First-principles data

Within r2SCAN meta-GGA, Cd substituting for In (site 2 of 4) in In4GaAl3N8 (Pm) (1 in 8) is found to have a ΔE_sub of 2.30 eV. Within r²SCAN+SOC, zirconium replacing yttrium in Pt9Y2Sb (P4/mmm) (1 out of 4) is found to have a ΔE_sub of -0.29 eV. Aluminum replacing nickel in L10 PtNi (1 out of 16) was studied in r²SCAN+rVV10 (remark: doubtful: it includes the strain energy of another functional's geometry), where its ΔE_sub equals -2.21 eV. Within r2SCAN meta-GGA, iron replacing rhodium in Rh4TiMg3 (P4/mmm) (1 out of 16) is found to have a ΔE_sub of 1.82 eV. Within rev-vdW-DF2, selenium replacing sulfur (site 2 of 2) in Pt2ZrS2Te4 (P3m1) (1 out of 8) is found to have a ΔE_sub of -0.06 eV. Within r²SCAN+rVV10, hafnium replacing lead (site 1 of 2) in red lead (Pb3O4) (Pbam) (1 out of 12) is found to have a ΔE_sub of -7.61 eV. Within AM05, Pb substituting for Ga (site 2 of 2) in BaGa4O7 (Pmn21) (1 in 16) (remark: doubtful: it includes the strain energy of another functional's geometry) is found to have a ΔE_sub of 3.56 eV. Within r²SCAN+rVV10, gold replacing iridium in A15 IrV3 (Pm-3n) (1 out of 8) is found to have a ΔE_sub of 1.87 eV. Within r2SCAN meta-GGA, tantalum replacing vanadium in PdVNb6 (I4/mmm) (1 out of 4) is found to have a ΔE_sub of -0.18 eV. Gold replacing ruthenium (next to 6 Ru and 8 Ti) in Ru3Ti2Sc (P4/mmm) (1 out of 12) was studied in r²SCAN+rVV10 (remark: doubtful), where its ΔE_sub equals 0.67 eV. Within SevenNet-0 (machine-learned potential), titanium replacing zirconium in orthorhombic lead zirconate (1 out of 8) is found to have a ΔE_sub of 0.86 eV. Within r²SCAN+SOC, tin replacing aluminum in AlCu2Hf (P63/mmc) (1 out of 8) is found to have a ΔE_sub of 0.54 eV.